Calculated properties

Task: estimate the r2SCAN+rVV10//rev-vdW-DF2 result for HCOOH(ads) → CHOH(ads) + O(ads) on Mo(110) at a F precoverage of 7.1 nm⁻² (supercell area of 1.12 nm²) (remark: not checked against measurements; the layer rearranges into a higher form than its reference, and a lower one may exist).
Answer: reaction energy at infinite separation of the adsorbed species -0.76 eV

Q: What does HSE06-D3(BJ)//r2SCAN+rVV10 give for the reaction CH3* + H* → CH4(g) (recombinative desorption) at two bonded surface atoms (Ga-CH3 and P-H) on otherwise clean In0.5Ga0.5P(110) (1.36 nm² cell) (remark: not checked against measurements; one random arrangement of the alloy)?
A: The reaction energy to the separated products is 0.15 eV, the ΔE_rxn (adsorbed products, before desorption) is -0.07 eV and the energy required to desorb the gaseous product is 0.22 eV.

Q: What does r2SCAN+rVV10//rev-vdW-DF2 give for the reaction Si(CH3)(N(C(CH3)(NCH3))(CH3))* → Me-amd* + SiCH3* on Ru(0001) (Me-amd: N,N'-dimethylacetamidinate) (remark: not checked against measurements)?
A: The reaction energy at infinite separation of the adsorbed species is -0.26 eV.

Task: estimate the optB88-vdW//rev-vdW-DF2 result for the NiSi₂(111) surface reaction SiCl₃N(C(CH₃)(NCH(CH₃)₂))(CH(CH₃)₂) → iPr-amd + SiCl₃ (Si termination, all species adsorbed) (iPr-amd: N,N'-diisopropylacetamidinate) (remark: not checked against measurements; a lower, chelated state may have been missed).
Answer: reaction energy at infinite separation of the adsorbed species -1.25 eV